Crystal	Symmetry	Case	Theory	Remark	Result
orthorhombic La2TiO5(2 1 0) surface	-	-	r2SCAN meta-GGA	-	ionization energy 6.09 eV
LiBiSnTe3	Imm2	-	r2SCAN+rVV10	-	bulk modulus 39 GPa
Sc2InS	R-3m	-	phonons alone in r2SCAN, at 300 K	-	mean free path of electrons at 300 K in r2SCAN, with any correction for spin-orbit coupling 6.4 nm; phonon-limited resistivity at 300 K in r2SCAN, with any correction for spin-orbit coupling 28.35 μΩ cm
Ca3Nb2O8(1 1 2) surface	I41/a	-	r2SCAN meta-GGA	-	surface energy 0.94 J/m2
La2Pt	R-3m	-	linear response in r2SCAN	-	electron-phonon coupling λ 0.718
Cu3GaTe4	Pmn21	-	r2SCAN+rVV10, harmonic	-	root-mean-square displacement of Te along one axis at 298 K by r2SCAN with dispersion forces 0.1091 Å
Ba2Hf7O16	R-3	-	r2SCAN meta-GGA	-	lattice thermal conductivity along a at 300 K by the Boltzmann equation in r2SCAN 3.93 W/(m K); lattice thermal conductivity along b at 300 K by the Boltzmann equation in r2SCAN 3.93 W/(m K); lattice thermal conductivity along c at 300 K by the Boltzmann equation in r2SCAN 6.15 W/(m K); free path beyond which half of the heat is carried at 300 K by the Boltzmann equation in r2SCAN 30.5 nm; mean lattice thermal conductivity with one isotope of each element at 300 K by the Boltzmann equation in r2SCAN 4.68 W/(m K); share of the heat-carrying phonons' scattering that is by four-phonon collisions at 300 K by the Boltzmann equation in r2SCAN 7.5 %
Mo3N2	R-3m	-	r2SCAN meta-GGA	-	energy of formation -0.42 eV/atom
ZrRh	Cmcm	-	linear response in r2SCAN	-	electron-phonon coupling λ 0.25
BaPbHf2O6	R3	-	HSE06 hybrid DFT	-	theoretical least direct gap 5.22 eV; density 9.14 g/cm³; energy above competing phases 21 meV/atom
Co2MnGe	Fm-3m	-	r2SCAN meta-GGA	-	volume 11.5 Å³/atom
AcPt2Zn4	P42/mnm	-	r2SCAN meta-GGA	-	root-mean-square Fermi velocity 6.22 10⁵ m/s; plasma frequency along a 4.42 eV; plasma frequency along b 4.42 eV; plasma frequency along c 5.17 eV
Y3O4Br	Cmcm	-	r2SCAN meta-GGA	-	shear modulus 40 GPa; Young's modulus 107 GPa
Ba2MnTeO6	Fm-3m	-	Boltzmann equation in the hybrid HSE06	-	mean width of the phonons, as a share of their frequency, in HSE06 at 300 K 1.7 %
MgAu2Ga2	P63/mmc	-	r2SCAN meta-GGA	-	volume 19.6 Å³/atom
olivine-type Ca2SnS4	-	-	r2SCAN meta-GGA	-	lattice thermal conductivity along a at 300 K by the Boltzmann equation in r2SCAN 2.53 W/(m K); lattice thermal conductivity along b at 300 K by the Boltzmann equation in r2SCAN 3.69 W/(m K); lattice thermal conductivity along c at 300 K by the Boltzmann equation in r2SCAN 4.18 W/(m K); free path beyond which half of the heat is carried at 300 K by the Boltzmann equation in r2SCAN 62.7 nm; mean lattice thermal conductivity with one isotope of each element at 300 K by the Boltzmann equation in r2SCAN 3.52 W/(m K); share of the heat-carrying phonons' scattering that is by four-phonon collisions at 300 K by the Boltzmann equation in r2SCAN 6.8 %
MgCrB4	Pbam	no spin	r2SCAN meta-GGA	-	energy of formation -0.24 eV/atom
orthorhombic Sr2Ge	Pnma	wavelength: 850, thickness: 1500, diameter: 30, bias: 3, gap: HSE06, bands: hse06	AMSET (on HSE06's bands)	-	mobility of electrons in the photodiode 116.6 cm²/(V s); mobility of holes in the photodiode 38.5 cm²/(V s)
γ-InSe	R3m	-	r2SCAN+rVV10	-	volume 29.5 Å³/atom
rock-salt lead polonide	-	-	r2SCAN meta-GGA	-	theoretical least direct gap 0.64 eV
MgPt2Sn2	Pmmn	-	r2SCAN+rVV10	-	quadrupole splitting of ¹¹⁹Sn 0.85 mm/s
NbRhSb	Pnma	-	r2SCAN meta-GGA	-	net moment 0.00 μB/atom
Y2Cu2Tl	Cmmm	-	r2SCAN meta-GGA	-	density 7.84 g/cm³; states at Fermi level 0.74 per eV per atom
Ga4GeBi2Te	I-42m	-	Boltzmann equation in r2SCAN+rVV10	without scattering by electrons; metallic, and in good metals electrons carry most of the heat; the lattice part leaves out scattering by electrons, so may be too high	ratio of the best direction's lattice thermal conductivity to the worst's at 300 K by the Boltzmann equation in r2SCAN 1.18; lattice thermal conductivity in its worst direction at 300 K by the Boltzmann equation in r2SCAN 6.93 W/(m K); mean lattice thermal conductivity at 300 K by the Boltzmann equation in r2SCAN 7.78 W/(m K)